Crystal; System; Theory; Remark; Result
Ir(111)-(2×2) with 0.25 ML of O in fcc sites; "F atom (bonded to S; F-S 1.57 Å; one of 2 alike) of intact adsorbed SF4, surface concentration Γ = 0.98 nm⁻²"; RPBE ΔSCF on r²SCAN+rVV10 geometries; "not checked against measurements; at best metastable, as a reacted form is lower"; ΔE_B(F 1s) + Φ(adsorbate-free surface), relative to gaseous SF4 F bonded to S at 1.56 Å -3.24 eV
clean monoclinic HfO2(-111) slab; F atom (bonded to Cl) of intact adsorbed ClF3, surface concentration Γ = 0.76 nm⁻²; PBEsol ΔSCF on r²SCAN+rVV10 geometries; "not checked against measurements; at best metastable, as a reacted form is lower; less sure, as electrons probably drifted into a level that the hole pulls down"; F 1s CLS (ref. F bonded to Cl in ClF3 gas, heavy-neighbour distance 1.61 Å) -5.01 eV